{"compound": "ruthenium monosilicide", "space_group": "#221", "system": "freestanding 0.44 nm (100) film, 3-atomic-layer slab with two Si-terminated surfaces", "method": "RPBE on rescaled r²SCAN geometries", "density of states at the Fermi level [states/(eV atom)]": 0.441}
{"compound": "TaN", "space_group": "Fm-3m", "system": "randomly placed O atoms on N sites, 12.0 per 100 lattice sites, or 24% of the N sites", "method": "PBEsol", "remark": "the perfect host distorts too; the lattice partly rebuilt itself on relaxing; a cell changed shape, which a film might not allow", "density of states at the Fermi level [states/(eV atom)]": 0.28}
{"compound": "intermetallic Al₃Ni", "space_group": "#62", "system": "randomly distributed Al_Ni substitutional defects, 6.2 defects per 100 lattice sites, i.e. 25% of the Ni sublattice", "method": "LDA on PBEsol geometries", "remark": "many defects may have changed form on relaxing; a cell changed shape, which a film might not allow", "density of states at the Fermi level [states/(eV atom)]": 0.30}
{"compound": "Re₂Al in the amorphous state", "system": "structure obtained by quenching the liquid", "method": "LDA on PBEsol geometries", "remark": "not fully relaxed; a learned potential made the glass", "density of states at the Fermi level [states/(eV atom)]": 0.64, "energy above the I4/mmm crystal [eV/atom]": 0.332}
{"compound": "amorphous NiSi", "system": "melt-quenched", "method": "LDA on PBEsol geometries", "remark": "a learned potential made the glass", "density of states at the Fermi level [states/(eV atom)]": 0.34, "energy above the Pnma crystal [eV/atom]": 0.175}
{"compound": "tungsten disilicide", "space_group": "#139", "system": "freestanding 0.68 nm (110) film, 3 atomic planes, ordered array of 5.6 O adatoms per nm² on the upper surface", "method": "PBEsol + non-self-consistent spin-orbit coupling on rescaled r²SCAN geometries", "density of states at the Fermi level (per atom of the conductor) [states/(eV atom)]": 0.720}
{"compound": "ZrSi2", "space_group": "Cmcm", "system": "randomly placed Zr atoms on Si sites, 5.9 per 100 lattice sites, or 9% of the Si sites", "method": "LDA on PBEsol geometries", "remark": "the lattice partly rebuilt itself on relaxing", "density of states at the Fermi level [states/(eV atom)]": 0.34}
{"compound": "iridium", "space_group": "#225", "system": "B atoms randomly occupying interstitial sites, defect-to-lattice-site ratio 5.8:100", "method": "PBEsol", "density of states at the Fermi level [states/(eV atom)]": 0.92}
{"compound": "palladium silicide", "space_group": "#189", "system": "randomly distributed Si_Pd substitutional defects, 12.2 defects per 100 lattice sites, i.e. 18% of the Pd sublattice", "method": "r²SCAN on PBEsol geometries", "remark": "the lattice partly rebuilt itself on relaxing; a cell changed shape, which a film might not allow", "density of states at the Fermi level [states/(eV atom)]": 0.29}
{"compound": "cobalt disilicide", "space_group": "#225", "system": "freestanding 1.88 nm (110) film, 10 ML thick", "method": "RPBE on rescaled r²SCAN geometries", "density of states at the Fermi level [states/(eV atom)]": 0.395}
{"compound": "copper", "space_group": "#225", "system": "freestanding 0.72 nm (100) film, 4 ML thick", "method": "RPBE on rescaled r²SCAN geometries", "density of states at the Fermi level [states/(eV atom)]": 0.346}
{"compound": "TiSi2", "space_group": "Fddd", "system": "free-standing 0.62 nm thick (010) film, with a the shortest axis and c the longest, 9 atomic layers, both faces Si-terminated and cut 0.72 Å above the next Ti layer, with 4.9 Cl atoms/nm² adsorbed in an ordered layer on the top face", "method": "PBEsol on rescaled r²SCAN geometries", "density of states at the Fermi level (per atom of the conductor) [states/(eV atom)]": 0.363}